Calculated properties

At the r²SCAN+rVV10 level, Pd1 Sr1 Te1(110) surface [No. 109] (slab thickness = 18.8 Å) shows a surface energy σ of 0.71 J m-2.

According to BEEF-vdW, S2 Se1 Sn6 Te3(010) surface [No. 12] (slab thickness = 6.4 Å) (remark: doubtful: it includes the strain energy of another functional's geometry) has a surface energy σ of 0.45 J m-2.